* Tl2Se3(010) slab (space group C2/c, no. 15), 9.4 Å thick film: r²SCAN E_vac − E_CBM 3.87 eV
* InAl3AsSb3 (space group Cm), (010) surface, 10.8 Å film: HSE E_vac − E_CBM 4.11 eV
* alpha-cristobalite SiO2(101) slab (space group P41212, no. 92), 12.3 Å thick film: PBEsol+D3(BJ) E_vac − E_CBM 2.59 eV; vs measured: SiO2 (amorphous): electron affinity 0.9 eV (300 K, approximate)
* CdHg2SeTe2(100) slab (space group Cmc21, no. 36), 13.5 Å thick film: HISS+SOC E_vac − E_CBM 4.28 eV
* TiSe(110) slab (space group Pnma, no. 62), 4.5 Å thick film: GGA-PBEsol E_vac − E_CBM 4.05 eV
* YAsS (space group Pnma), (010) surface, 7.5 Å film: HISS E_vac − E_CBM 4.20 eV
* BeZn4S3Te2(11-20) slab (space group R3m, no. 160), 5.9 Å thick film: HSE E_vac − E_CBM 3.46 eV
* Sn3Pt2S10 (space group C2/m), sheet, 2 layers: HISS E_vac − E_CBM 4.55 eV
* PdSe6I2 (space group P-1, no. 2), atomically thin sheet, 2-layer-thick film: r²SCAN+D3(BJ)-ATM E_vac − E_CBM 4.69 eV
* SrSn5Te6(010) slab (space group C2/m, no. 12), 20.2 Å thick film: HISS E_vac − E_CBM 4.37 eV
* Bi3InTe6(010) slab (space group Cmc21, no. 36), 7.6 Å thick film: SCAN+rVV10 E_vac − E_CBM 4.42 eV
* Tl5BiTe4, (110) thin film, thickness ≈ 9 Å, indices referred to the ordered cell, Rb substituted for the outermost Tl: HSE12s E_vac − E_CBM 2.69 eV